First-principles data

formula & symmetry & case & method & remark & result \\
\hline
a-SiO$_2$ with OH coverage of 4.1 nm⁻² & - & Br atom (in Br2Sn; bonded to Sn; one of 2 alike) of the adsorbed product of the step O-H* + O-SnBr3* → (O)2SnBr2* + HBr (earlier: SnBr4 binds at O-H and loses Br as HBr), 0.69 nm⁻² coverage & r2SCAN on r2SCAN+rVV10 geometries & one small patch, and a learned potential made the glass; the surface is metastable, as it has a lower form; the product may have lower forms & Bader atomic charge q(Br) in the electronic ground state -0.40 e; final-state partial charge on Br from Bader analysis, including the charge of the core hole 0.22 e; Bader electrons gained by the adsorbate upon core-hole creation (overestimates the charge transfer) 0.22; CLS_max − CLS_min for Br 3d5/2 over like atoms (initial state) 0.30 eV \\
one bromine atom introduced into the amorphous TiSi structure & - & in one cell, at the most stable site, with nearby atoms Ti 2.53, Ti 2.56, Ti 2.56, Ti 2.62, Ti 2.70, Ti 2.71, Ti 3.23 Å away & r2SCAN & a most stable site has a host atom moved to another place, and a lower one may have been missed; a learned potential made the glass & atoms-in-molecules (AIM) net charge on the Br atom -0.94 e; approximate partial molar volume of bromine (per atom) 25.4 Å^3; maximum host-atom displacement (Si atom) 4.02 Å \\
cobalt metal (Co) & No. 225 & Br diffusing interstitially, ferromagnetic, on the way Br takes a site of Co and pushes that atom out, at the highest saddle for diffusion in three dimensions, Br next to 12 Co, host Co displaced off the lattice sites & RPBE & - & QTAIM atomic charge q(Br) -0.47 e; Bader atomic volume of bromine 16.0 Å^3; atomic magnetic moment of bromine 0.11 Bohr magnetons; total magnetic moment change ΔM with respect to the pristine host -1.7 Bohr magnetons \\
clean (110) surface of tungsten & - & Br atom (bonded to 3 W of the surface; one of 2 alike) of reacted TiBr4 (split into Br2Ti (on W) and 2 × Br (on W)), 0.88 nm⁻² coverage & r2SCAN on r2SCAN+rVV10 geometries & other products may be lower & Bader atomic charge q(Br) in the electronic ground state -0.56 e; final-state partial charge on Br from Bader analysis, including the charge of the core hole -0.09 e; Bader electrons gained by the adsorbate upon core-hole creation (overestimates the charge transfer) 0.61 \\